Calculated properties

Ba(OH)I [P63mc, #186] by HSE06+D3 (remark: with a line 85% as strong at 240 cm⁻¹) => frequency ω of the mode with the highest IR intensity at the HSE06 level 619 cm⁻¹